First-principles data

In on the Si site near the a-SiO2/a-InGaZnO4 heterointerface (interface model 2) (d = 3.0 Å from interface 1 into a-SiO2, local coordination 4 × O) was studied in HSE06 (remark: one site in one model; a metastable level; this method missed its lab check), where its trap energy E_T − E_V for the 0/-1 transition, with respect to the a-InGaZnO4 valence band equals 0.86 eV, its thermodynamic transition level (0/-1), energy below the conduction band minimum of amorphous InGaZnO4 equals 1.76 eV, its trap energy E_T − E_V for the 0/-1 transition, with respect to the a-SiO2 valence band equals 2.17 eV and its thermodynamic transition level (0/-1), energy below the conduction band minimum of amorphous SiO2 equals 5.30 eV.

Within TASK, Zn_Al near the a-Al2O3/a-InGaZnO4 interface (d = 5.0 Å from interface 1 into a-Al2O3, local coordination 5 × O) (remark: one site in one model; one charge is only metastable; the glass itself may hold the carrier; the same calculation in HSE06 missed its lab check) is found to have a trap energy E_T − E_V for the +1/0 transition, with respect to the a-InGaZnO4 valence band of -0.22 eV.